vacuum-separated HfO2 (011) slab containing 4 cation planes and constructed from the non-centrosymmetric orthorhombic structure (space group Pca2_1), 1×2 slab, polar c axis, 1 extra O²⁻ on the as-cut positive face and as many missing from the as-cut negative face per 74 Å² cell by r²SCAN+rVV10 (remark: not checked against measurements; the film left that phase as it relaxed, and what it became depends on the search) -> average M–O_2c bond length on the negative polar face 2.04 angstrom, mean Bader charge qB of oxygen with 2 cation neighbours at the negatively polarised face -1.33 e, average M–O_3c bond length on the negative polar face 2.12 angstrom, mean Bader charge qB of oxygen with 3 cation neighbours at the negatively polarised face -1.31 e
vacuum-separated ZrO2 (111) slab containing 5 cation planes and constructed from the non-centrosymmetric orthorhombic structure (space group Pca2_1), c as the polar axis, negative surface decorated with H⁺ and positive surface with OH⁻, 3 of each per 1×2 cell of area 92 Å² by r²SCAN+rVV10 (remark: not checked against measurements) -> average bond length of 2-fold coordinated O at the positive polar surface 2.04 angstrom, mean Bader partial charge on oxygen atoms bridging 2 cations at the face toward which the polarization points -1.29 e, average bond length of 3-fold coordinated O at the positive polar surface 2.19 angstrom, mean Bader partial charge on oxygen atoms bridging 3 cations at the face toward which the polarization points -1.33 e, average bond length of 4-fold coordinated O at the positive polar surface 2.19 angstrom, mean Bader partial charge on oxygen atoms bridging 4 cations at the face toward which the polarization points -1.34 e